Q: What does r2SCAN meta-GGA give for Hf4Os5Sn in R-3m?
A: The density is 17.45 g/cm³, the energy above competing phases is 12 meV/atom and the cohesive energy is 7.54 eV/atom.

Experimentally, CsH (Fm-3m) has a density of 3.42 g/cm³ (cubic, 298 K) and a cohesive energy of 82 kcal/mol (atomization energy per formula unit).
Task: estimate the DFT (PBE) result for rock salt CsH.
Answer: density 3.34 g/cm³ and cohesive energy 1.65 eV/atom

Task: estimate the r2SCAN+rVV10 result for KLaTi₂O₆ in P4/mmm.
Answer: density 5.19 g/cm³, energy above competing phases -31 meV/atom and cohesive energy 6.63 eV/atom

Task: estimate the r2SCAN meta-GGA result for K3TiAs2 in Ibam.
Answer: density 2.74 g/cm³ and cohesive energy 2.88 eV/atom

Task: estimate the r2SCAN+rVV10 result for TlCuS in P4/nmm.
Answer: density 8.11 g/cm³ and cohesive energy 3.52 eV/atom

Task: estimate the r2SCAN meta-GGA result for Rb₂KIrO₆ in I4/m.
Answer: density 4.79 g/cm³ and cohesive energy 3.76 eV/atom

Experimentally, Ce4B2N5 (monoclinic) has a density of 7.03 g/cm³ (calculated from X-ray cell).
Task: estimate the DFT (PBE) result for Ce₄B₂N₅ in C2/m.
Answer: density 7.29 g/cm³, energy above competing phases 4 meV/atom, cohesive energy 6.50 eV/atom and states at Fermi level 1.00 per eV per atom

Task: estimate the r2SCAN meta-GGA result for Y₄Mg₂Se₃S₅ in R3m.
Answer: density 3.66 g/cm³, energy above competing phases 20 meV/atom and cohesive energy 5.12 eV/atom

Q: What does r2SCAN+U give for Cs₂TlFeF₆ in Fm3̄m?
A: The density is 5.41 g/cm³ and the energy above competing phases is -18 meV/atom.

Q: What does r2SCAN+U give for Cs3MnO2(SeO3) in P-1?
A: The density is 4.65 g/cm³.

Task: estimate the r2SCAN+rVV10 result for Li₂La₂Sb₃As in P4mm.
Answer: density 6.04 g/cm³, energy above competing phases 8 meV/atom, cohesive energy 4.00 eV/atom and states at Fermi level 0.16 per eV per atom

Q: What does r2SCAN meta-GGA give for calcite-type InBO₃?
A: The density is 5.49 g/cm³ and the cohesive energy is 5.71 eV/atom.

Task: estimate the r2SCAN meta-GGA result for Li3SrMnN3 in R-3.
Answer: density 3.67 g/cm³, energy above competing phases -21 meV/atom and cohesive energy 3.78 eV/atom

Task: estimate the r2SCAN+rVV10 result for Ba₂EuBiO₆ in R3̄.
Answer: density 7.55 g/cm³, energy above competing phases -86 meV/atom and cohesive energy 5.21 eV/atom

Q: What does r2SCAN meta-GGA give for LiFe2F6 in P321?
A: The density is 3.86 g/cm³, the energy above competing phases is 32 meV/atom, the cohesive energy is 4.47 eV/atom and the states at Fermi level is 0.42 per eV per atom.

Task: estimate the r2SCAN meta-GGA result for WMnP in Pnma.
Answer: density 11.90 g/cm³, energy above competing phases 109 meV/atom, cohesive energy 5.17 eV/atom and states at Fermi level 0.63 per eV per atom

Q: What does r2SCAN meta-GGA give for TlGaO2 in Cmce?
A: The density is 7.14 g/cm³, the energy above competing phases is 76 meV/atom and the cohesive energy is 4.15 eV/atom.

Q: What does r2SCAN meta-GGA give for BaAl₂SiO₆ in P1?
A: The density is 3.88 g/cm³, the energy above competing phases is 83 meV/atom and the cohesive energy is 6.30 eV/atom.

Task: estimate the r2SCAN+rVV10 result for AlCr₂SeCl₇ in Cm.
Answer: density 3.13 g/cm³, energy above competing phases 37 meV/atom and cohesive energy 3.64 eV/atom

Q: What does r2SCAN+U give for MnFe2TiO6 in R3?
A: The density is 4.91 g/cm³.

Q: What does DFT (PBE) give for NaFe₂As₂ in I4/mmm?
A: The density is 5.24 g/cm³, the energy above competing phases is 22 meV/atom, the cohesive energy is 3.62 eV/atom and the states at Fermi level is 0.58 per eV per atom.

Q: What does r2SCAN+rVV10 give for Cs₂KCoF₆ in Fm3̄m?
A: The density is 4.66 g/cm³ and the cohesive energy is 4.12 eV/atom.

Q: What does r2SCAN+rVV10 give for Zr₈CuCd in P4/mmm?
A: The density is 7.02 g/cm³, the energy above competing phases is 27 meV/atom, the cohesive energy is 5.38 eV/atom and the states at Fermi level is 0.86 per eV per atom.

Q: What does r2SCAN meta-GGA give for CrCoAs in P6̄2m (treated as non-magnetic)?
A: The density is 8.56 g/cm³, the cohesive energy is 3.60 eV/atom and the states at Fermi level is 0.93 per eV per atom.